Simulation summary

Task: estimate the r2SCAN result for strontium at the cadmium position in rock-salt CdO (1 in 16).
Answer: unit-cell parameter a 4.751 angstrom, average bond length at the dopant site (6 nearest neighbors) 2.459 angstrom and ΔV_atom/V_atom 1.701 %

Q: What does PBEsol give for a neutral zinc-on-ruthenium antisite defect (next to 6 Ru, 6 Si and 2 Zn) in monoclinic Ru₆ZnSi₅ (space group #12) (24-atom cell, from the pure elements)?
A: The E_form is 2.0 eV.

Task: estimate the PBEsol result for a monoclinic ordered In₀.₆Al₀.₄P₀.₂Sb₀.₈(010) slab (space group #8) (8.8 Å film).
Answer: CBM depth below vacuum 4.0 eV

Q: What does r²SCAN+SOC give for monoclinic ordered Hg₀.₄Zn₀.₃Cd₀.₃S₀.₆Te₀.₄ (space group #8) (remark: doubtful: it includes the strain energy of another functional's geometry)?
A: The heat of formation is -0.5 eV atom⁻¹.

Q: What does PET-OMAD-S (machine-learned potential) give for monoclinic Sr₃Mg₂Zn₇ (space group #12) (remark: without LO-TO splitting)?
A: The ω_max(Γ) is 244 cm-1.

Q: What does HSE06 give for a monoclinic Hf₅TaC₆(010) slab (space group #12) (14.6 Å film)?
A: The vacuum work function is 3.2 eV.

Q: What does optB88-vdW give for a neutral indium-on-aluminum antisite defect (site 2 of 3) in triclinic ordered In₀.₂₅Ga₀.₃₇₅Al₀.₃₇₅Sb (space group #1) (32-atom cell)?
A: The theoretical HOMO-LUMO gap is 0.000 eV.

Q: What does r²SCAN+D3(BJ) give for a tetragonal BeAg₂SnS₄(100) slab (space group #82) (11.3 Å film) (remark: doubtful: it includes the strain energy of another functional's geometry)?
A: The specific surface energy is 0.9 J/m2.